TlI (thallium(I) iodide) (space group Fm-3m)
functional: DFT-PBEsol
mean electronic relative permittivity: 6.630
long-wavelength refractive index (mean over directions): 2.575
birefringence (extraordinary less ordinary index): 0.000
expt.: TlI (Cmcm): electronic permittivity 7.7 (square of refractive index, labelled sodium D line), refractive index 2.78 (at 550 nm)

Ba2OTe (space group P3m1), at 3 GPa
functional: DFT-PBE
remark: doubtful
mean electronic relative permittivity: 5.242

BaCd2P2 (space group P-3m1), -0.5% biaxial strain in the (11-20) plane
functional: DFT-PBE
remark: doubtful
mean electronic relative permittivity: 12.35
long-wavelength refractive index (mean over directions): 3.514

ordered GaP0.5As0.5 (space group P3m1)
functional: DFT-PBE
remark: doubtful
mean electronic relative permittivity: 12.19

GaAlP2 (space group Pmc21)
functional: DFT-r2SCAN
mean electronic relative permittivity: 8.279
long-wavelength refractive index (mean over directions): 2.877

PbSiC2 (space group P3m1)
functional: DFT-PBEsol
remark: doubtful
mean electronic relative permittivity: 10.64
long-wavelength refractive index (mean over directions): 3.261

hexagonal lithium iodide, (0001) biaxial strain, ε = -2.25%
functional: PBE+D3
mean electronic relative permittivity: 3.293
long-wavelength refractive index (mean over directions): 1.815
birefringence (extraordinary less ordinary index): 0.003
expt.: unstrained LiI (Fm-3m): electronic permittivity 3.8, refractive index 1.955 (at 589 nm, 298 K)

zinc-blende ZnO, -4.5% (110) biaxial strain, out-of-plane dimension fixed
functional: DFT-PBEsol
remark: doubtful
mean electronic relative permittivity: 5.656
long-wavelength refractive index (mean over directions): 2.378
expt.: unstrained ZnO (P63mc): refractive index 2.008 (298 K); unstrained ZnO (wurtzite, P63mc): electronic permittivity 3.7 (298 K)

RbAgSe (space group F-43m)
functional: DFT-r2SCAN
remark: doubtful
mean electronic relative permittivity: 6.260

CaCdZnSe3 (space group P3m1)
functional: DFT-PBEsol
remark: doubtful
mean electronic relative permittivity: 6.476
long-wavelength refractive index (mean over directions): 2.545

rock-salt silver chloride
functional: DFT-PBEsol
mean electronic relative permittivity: 5.474
long-wavelength refractive index (mean over directions): 2.340
birefringence (extraordinary less ordinary index): 0.000
expt.: electronic permittivity 4 (square of refractive index), refractive index 2.071 (chlorargyrite, at 589 nm)

TiSiC2 (space group P3m1)
functional: DFT (LDA)
remark: doubtful
mean electronic relative permittivity: 13.04
long-wavelength refractive index (mean over directions): 3.611